Calculated properties

Mo₄W₅ (space group I4/mmm) / HISS / D(E) averaged from about 0.2 eV below to about 0.2 eV above E_F 0.316 states/eV per atom
Ag₄Cl₃Br (space group I4̄2m) / DFT (LDA) (remark: doubtful: it includes the strain energy of another functional's geometry) / E_f -0.41 eV atom⁻¹